Calculated properties

formula  space group  case  functional  remark  quadrupole coupling eQVzz/h of ⁶⁷Zn [MHz]  net spin on the atom (in its Voronoi cell) [electrons]
aluminium nitride  -  Ti_Al–Zn_Al complex, charge -1, spin 1/2, about Cs symmetry, nucleus: Zn with 4 N at 2.00 to 2.05 Å, part of the defect, 2.95 Å from the atom with the most spin  PBEsol on HSE06 geometries  -  10.4  0.005
wurtzite ZnO  P63mc  N on O's site next to interstitial Li, charge +1, spin 1/2, about Cs symmetry, nucleus: Zn with 3 O at 1.93 to 1.94 Å and 1 N at 2.18 Å, 2.18 Å from the atom with the most spin  r2SCAN on HSE06 geometries  -  33.5  0.061
sapphire (aluminium oxide)  -  Ga_Al–Zn_Al complex, charge +1, spin 1, about C1 symmetry, nucleus: Zn with 6 O at 1.92 to 2.23 Å, part of the defect, 2.23 Å from the atom with the most spin  DD-PBE0 on HSE06 geometries  HSE06, which gave the structure, may spread the hole too far  -17.7  0.139
indium gallium zinc oxide  P2/m  Sn_Ga–Zn_Ga complex, Ga and Zn ordered in rows, charge +1, spin 1/2, about C1 symmetry, nucleus: Zn with 4 O at 1.93 to 1.97 Å, 2.54 Å from the atom with the most spin  DD-PBE0 on HSE06 geometries  -  -5.46  0.010